Calculated properties

HSE06 run on Ag3InGa2Se6 (C2/m, No. 12) (remark: doubtful: it includes the strain energy of another functional's geometry) finished: alloy formation enthalpy from the R-3m parent compounds AgInSe2 and AgGaSe2 = 5.447 meV/atom